Calculations on NaPdO6Br [P312, no. 149] with LDA yield a mean electron effective mass of 1.21 electron masses.
Calculations on Ba4BiSb3O10 [P1, no. 1] with r²SCAN (remark: doubtful: two programs disagree under PBEsol) yield a mean electron effective mass of 0.87 electron masses.
With r2SCAN+D3(BJ)-ATM, we obtain for Sc2In2Ga3N7 [R3m, no. 160] a mean electron effective mass of 0.33 electron masses.
Calculations on Mg3Hg2Te5 [R3m] with PBEsol yield a mean electron effective mass of 0.05 electron masses.
With PBEsol, we obtain for Cs2MgZnSTe2 [Cm] (remark: doubtful) a mean electron effective mass of 0.25 electron masses.
Calculations on ZnGeTeO6 [P312, no. 149] with HSE06 yield a mean electron effective mass of 0.29 electron masses.
With MS0, we obtain for ScIn2AlN4 [C2/m, no. 12] a mean electron effective mass of 0.18 electron masses.
With MGGAC, we obtain for BaCaSn3O8 [Cm] a mean electron effective mass of 0.38 electron masses.
With PBEsol, we obtain for RbNa2BiBr6 [R3] a mean electron effective mass of 1.17 electron masses.
With r²SCAN, we obtain for BeZn3S2Se2 [R3m] a mean electron effective mass of 0.19 electron masses.
With SOGGA, we obtain for CuAl3Sb2Te2 [P-4m2, no. 115] (remark: doubtful) a mean electron effective mass of 0.12 electron masses.
With MN15-L, we obtain for CaBaTi2O6 [Amm2, no. 38] (remark: doubtful) a mean electron effective mass of 0.79 electron masses.
Calculations on KLi2Cu3P2 [R-3m, no. 166] with r²SCAN yield a mean electron effective mass of 0.11 electron masses.
With r2SCAN+D3(BJ)-ATM, we obtain for CaGa2TiO6 [R3, no. 146] (remark: doubtful) a mean electron effective mass of 3.30 electron masses.
With r²SCAN, we obtain for CaMg2PAs [P3m1, no. 156] a mean electron effective mass of 0.40 electron masses.
With PBEsol, we obtain for CsBeAs [P-6m2, no. 187] a mean electron effective mass of 0.33 electron masses.
With HISS, we obtain for LaSbO4 [I41/a, no. 88] a mean electron effective mass of 0.47 electron masses.
Calculations on Rb2NaAuO [P4/mmm, no. 123] with PBEsol+D3 yield a mean electron effective mass of 0.31 electron masses.
With LDA, we obtain for CaSr3S4 [P4/mmm, no. 123] (remark: doubtful) a mean electron effective mass of 0.39 electron masses.
With TPSS, we obtain for Ga2Al3As5 [R3m, no. 160] a mean electron effective mass of 0.08 electron masses.
Calculations on CsLiZnTe2 [I-4m2] with HLE16 yield a mean electron effective mass of 0.32 electron masses.
With r2SCAN+D3(BJ), we obtain for K4SeS3 [P3m1] a mean electron effective mass of 0.66 electron masses.
Calculations on NbOsAs [F-43m, no. 216] with r²SCAN yield a mean electron effective mass of 0.30 electron masses.
Calculations on CsRbLi4Br6 [C2/m, no. 12] with r²SCAN yield a mean electron effective mass of 0.37 electron masses.
Calculations on ZnHfO3 [R-3, no. 148] with r2SCAN+D3(BJ) yield a mean electron effective mass of 0.41 electron masses.
Calculations on Ga4TeS3Se2 [Cm] with r²SCAN (remark: doubtful) yield a mean electron effective mass of 0.49 electron masses.
With LDA, we obtain for CsLiS [P-6m2, no. 187] a mean electron effective mass of 0.32 electron masses.
Calculations on ZnHgS2 [P3m1, no. 156] with mTASK yield a mean electron effective mass of 0.17 electron masses.
Calculations on Mg2Cd3SeS4 [Cm, no. 8] with WC yield a mean electron effective mass of 0.17 electron masses.
Calculations on Mo3WS12 [P1, no. 1] with r²SCAN yield a mean electron effective mass of 0.83 electron masses.
Calculations on LiK2AlCl6 [Fm-3m, no. 225] with PBEsol yield a mean electron effective mass of 0.54 electron masses.
With HSE06, we obtain for LaScO2Te [I4mm, no. 107] a mean electron effective mass of 1.39 electron masses.